First-principles data

The (001) surface of Ta6WC7 (C2/m, No. 12) (13.9 Å thick film) was studied in r2SCAN+SOC (remark: doubtful: it includes the strain energy of another functional's geometry), where its specific surface energy equals 2.3 J/m^2. Within HSE06, Ga5AlAs4Sb2 (P3m1, No. 156) is found to have a calculated widest band gap in the vicinity of the Fermi level of 0.379 eV and a calculated gap between the highest occupied and lowest unoccupied levels of 0.379 eV.